Computed values

r²SCAN+rVV10 run on Ti4Ge4Sb3Te [P4/nmm] finished: net moment = 0.00 μB per atom